Task: estimate the RPBE result for the (010) surface of Cu2CdSiTeS3 (No. 8) (remark: on (010), next to Cd, Cu and S).
Answer: E_ads(dissociated H2, adjacent fragments, RPBE) 0.43 eV

Q: What does RPBE give for the (001) surface of BaRu2Sb2 (I4/mmm) (remark: on (001), next to Ba and Ru)?
A: The E_ads(dissociated H2, adjacent fragments, RPBE) is 0.52 eV.

Q: What does RPBE give for the (001) surface of Ti2Mn4Al3 (I4/mmm) (remark: on (001), next to Al and Mn)?
A: The E_ads(dissociated H2, adjacent fragments, RPBE) is -0.11 eV.

Q: What does RPBE give for the (10-11) surface of Ce-Ga compound CeGa2 (No. 191) (remark: on (10−11), next to Ce and Ga)?
A: The E_ads(dissociated H2, adjacent fragments, RPBE) is -0.29 eV.

Q: What does RPBE give for the (001) surface of LiCuP (P4/nmm) (remark: on (001), next to P)?
A: The E_ads(dissociated H2, adjacent fragments, RPBE) is 0.09 eV.

Task: estimate the RPBE result for the (111) surface of GdNiC2 (gadolinium nickel carbide) (No. 38) (remark: on the GdNi side of (111), next to Gd and Ni).
Answer: E_ads(dissociated H2, adjacent fragments, RPBE) -0.57 eV

Task: estimate the RPBE result for the (151) surface of Ca-Gd-Ni-Sn compound CaGd2Ni2Sn7 (No. 65) (remark: on (151), next to Gd and Ni).
Answer: E_ads(dissociated H2, adjacent fragments, RPBE) 0.24 eV